compound & functional & remark & reaction barrier referenced to the separately adsorbed reactants [eV] \\
\hline
conversion of adsorbed CHCHCHCHCCH and adsorbed oxygen into adsorbed CHCCHCHCCH and adsorbed OH on Mo(111) & rev-vdW-DF2 & this method missed its lab check & 1.30 \\
reaction Mo(N(CH3)2)* + H* → Mo* + HN(CH3)2* on Si-terminated hexagonal MoSi2(10-11) & r2SCAN+rVV10//rev-vdW-DF2 & the same calculation in rev-vdW-DF2 missed its lab check; the saddle is only one stage's, and another may be higher; DFT didn't follow the whole path & 2.03 \\
conversion of adsorbed CHCHCCH$_{2}$O and adsorbed oxygen into adsorbed CHCHCCHO and adsorbed OH on Ru(10$\bar{1}$5) & optB88-vdW//rev-vdW-DF2 & the same calculation in rev-vdW-DF2 missed its lab check & 1.71 \\
conversion of adsorbed CCHCHCHC(C)O and adsorbed oxygen into adsorbed CCHCHCC(C)O and adsorbed OH on Ir(211) & RPBE//rev-vdW-DF2 & - & 1.83 \\